DFT results

We ran optB88-vdW on rev-vdW-DF2 geometries on an ordered monolayer of the phosphonic acid C2H7O3P (R-PO(OH)2 → RPO3H* + ½ H2, R = ethyl) on bare Mo(110) substrate (4.77 molecules per nm², 1 per cell) (remark: not checked against measurements) and found that its reaction energy per molecule (from the uncoated surface and the gas, negative if favourable) is -3.11 eV.
When the reaction WO2H2(g) + e⁻ → WO2H⁺(g) + H(g) + 2e⁻ is calculated with ωB97M-V//ωB97X-D3(BJ) (remark: not checked against measurements), the thermochemical threshold energy at 0 K is 12.52 eV.